Calculated properties

Crystal, Space group, Case, Theory, Result
RuFeLiO4, Imma, -, r2SCAN+U, calculated density 5.20 g/cm³
D022-Ni3Ti, -, -, r²SCAN, calculated density 8.11 g/cm³; energy above the lowest-energy combination of other phases 66 meV per atom; cohesive energy E_c 5.06 eV per atom; density of states at the Fermi energy 0.58 per eV per atom
VP2O7, I212121, -, r2SCAN+U, calculated density 2.90 g/cm³; energy above the lowest-energy combination of other phases 29 meV per atom
ScNi4Al, F-43m, -, r²SCAN, calculated density 6.76 g/cm³; energy above the lowest-energy combination of other phases 32 meV per atom; cohesive energy E_c 4.84 eV per atom; density of states at the Fermi energy 0.75 per eV per atom
SnCs2I2Cl4, I4/mmm, -, r2SCAN+rVV10, calculated density 4.14 g/cm³; energy above the lowest-energy combination of other phases 19 meV per atom; cohesive energy E_c 3.06 eV per atom
defect chalcopyrite manganese selenogallate, -, -, r2SCAN+rVV10, calculated density 4.92 g/cm³; energy above the lowest-energy combination of other phases -9 meV per atom; cohesive energy E_c 3.68 eV per atom
Mn2KSbTe, I4mm, -, r2SCAN+rVV10, calculated density 4.64 g/cm³; energy above the lowest-energy combination of other phases 6 meV per atom; cohesive energy E_c 3.26 eV per atom
Tm2SeS2, P1, -, r²SCAN, calculated density 6.13 g/cm³; energy above the lowest-energy combination of other phases 28 meV per atom
TiScLiO4, P2/c, -, r²SCAN, calculated density 3.55 g/cm³; cohesive energy E_c 6.38 eV per atom
PdRh2ScB, Pmma, -, r²SCAN, calculated density 8.75 g/cm³; energy above the lowest-energy combination of other phases -3 meV per atom; cohesive energy E_c 5.83 eV per atom; density of states at the Fermi energy 0.03 per eV per atom
Al3IrHf2, P63/mmc, -, r²SCAN, calculated density 10.50 g/cm³; energy above the lowest-energy combination of other phases -23 meV per atom; cohesive energy E_c 5.89 eV per atom; density of states at the Fermi energy 0.54 per eV per atom
Ru2V3TaB4, Amm2, NM calculation, r²SCAN, calculated density 9.20 g/cm³; cohesive energy E_c 6.59 eV per atom; density of states at the Fermi energy 0.846 per eV per atom